Hg4MgSTe4 in #44, -1% uniaxial strain along [001] by MS2 → calculated bandgap energy 0.0 eV